Simulation summary

| formula | symmetry | theory | result |
|---|---|---|---|
| RbLiS | P4/nmm | PBEsol, quasi-harmonic to first order | average linear thermal expansion coefficient at 300 K (PBEsol) 29.6 10⁻⁶/K; GGA-PBEsol mean Grüneisen coefficient at 300 K 1.36 |
| hexagonal intermetallic Zr5Sn4 | P63/mcm | PBEsol, quasi-harmonic to first order | average linear thermal expansion coefficient at 300 K (PBEsol) 9.0 10⁻⁶/K; average α_L (PBEsol, 300–1000 K) 9.4 10⁻⁶/K; GGA-PBEsol mean Grüneisen coefficient at 300 K 1.64; isochoric thermal pressure coefficient at 300 K calculated with the PBEsol functional 3.04 MPa/K |